{"compound": "C11b FeAl₂", "method": "DFT (r2SCAN)", "magnetic moment per atom [μB/atom]": 0.00}
{"compound": "monoclinic CuGa₃P₂S₂", "space_group": "Pm", "method": "DFT (r2SCAN)", "magnetic moment per atom [μB/atom]": 0.00}
{"compound": "tetragonal Tl₂BaSnTe₄", "space_group": "I4̄2m", "method": "r2SCAN+rVV10", "magnetic moment per atom [μB/atom]": 0.00}
{"compound": "LiGaSb4", "space_group": "F222", "method": "r2SCAN+rVV10", "magnetic moment per atom [μB/atom]": 0.00}